Compound & Case & Functional & Remark & ⁷¹Ga NMR quadrupolar coupling parameter C_Q [MHz] & EFG tensor asymmetry \\
\hline
underdense amorphous InGaZnO4 of density 4.75 g/cm³ & Ga atom (bonded to 4 O at 1.83 to 1.87 Å), defect-free, melt-quenched sample 3 & DFT-r2SCAN & such values missed their lab check; a learned potential made the glass & -11.2 & 0.89 \\